Simulation summary

Compound	Case	Theory	Result
first intermediate in the aqueous oxidation of the Ge-Si bond of GeH(SiH3)(OH)-SiH3 (a cluster model of SiGe) by H2O2 with F⁻	3 further explicit waters, etchant at 1 mol/L, its parts already together, multistep oxidation; at this point: with the bond whole	B3LYP-D4/C-PCM	Ge(central)–Si(leaving) bond length 2.419 Å
intermediate in the aqueous oxidation of the Ge-Si bond of Ge(OH)-Si at a corner of a ten-atom cage cut from silicon and capped with H, as on a (111) face, with Si elsewhere (a cluster model of SiGe) by HO2⁻	3 further explicit waters, etchant at 1 mol/L, multistep oxidation; at this point: with the bond whole	B3LYP-D4/C-PCM	Ge(central)–Si(leaving) bond length 2.408 Å
first transition state in the aqueous oxidation of the Ge-Si bond of GeH2(OH)-SiH3 (a cluster model of SiGe) by H2O2 with NH3	3 further explicit waters, etchant at 1 mol/L, its parts already together, multistep oxidation; at this point: Si-O forms	B3LYP-D4/C-PCM	Ge(central)–Si(leaving) bond length 2.392 Å; modulus of the imaginary frequency ωi 65 cm^-1
sixth intermediate in the aqueous oxidation of the Ge-Si bond of Ge(OH)3-SiH3 (a cluster model of SiGe) by peracetic acid with HF	3 further explicit waters, etchant at 1 mol/L, its parts already together, multistep oxidation; at this point: with the bond broken and nothing in its place	B3LYP-D4/C-PCM	Ge(central)–Si(leaving) bond length 6.320 Å
second intermediate in the aqueous cleavage of the Ge-Si bond of GeH3-SiH3 (a cluster model of SiGe) by F⁻ with NH4⁺	3 further explicit waters, etchant at 1 mol/L, its parts already together, direct path with no adduct; at this point: with the bond broken and a new group on the center	B3LYP-D4/C-PCM	Ge(central)–Si(leaving) bond length 4.579 Å
second transition structure along the aqueous reaction pathway for F⁻-mediated Ge–Si scission in SiGe modeled as a GeH2(SiH3)-SiH3 cluster	4 further explicit waters, etchant at 1 mol/L, direct path with no adduct; at this point: Ge-F breaks and H transfer	B3LYP-D4/C-PCM	Ge(central)–Si(leaving) bond length 4.272 Å; modulus of the imaginary frequency ωi 1124 cm^-1
earliest transition state on the aqueous ClO⁻ oxidation path of the Ge-Si bond of the SiGe cluster Ge(SiH3)2(OH)-SiH3	3 further explicit waters, etchant at 1 mol/L, multistep oxidation; at this point: Si-O forms	B3LYP-D4/C-PCM	Ge(central)–Si(leaving) bond length 2.403 Å; modulus of the imaginary frequency ωi 76 cm^-1
second transition state in the aqueous oxidation of the Ge-Si bond of GeH2F-SiH3 (a cluster model of SiGe) by peracetic acid	3 further explicit waters, etchant at 1 mol/L, multistep oxidation; at this point: Ge-O forms, Ge-Si breaks, O-O breaks and H transfer	B3LYP-D4/C-PCM	Ge(central)–Si(leaving) bond length 2.468 Å; modulus of the imaginary frequency ωi 461 cm^-1; germanium–oxygen separation along the forming bond 2.689 Å; attack angle relative to the bond to the leaving group 41 degrees